B3PW91 run on t-Te (remark: doubtful: it includes the strain energy of another functional's geometry) finished: total-energy difference E − E_P3121 = -0.07 meV atom⁻¹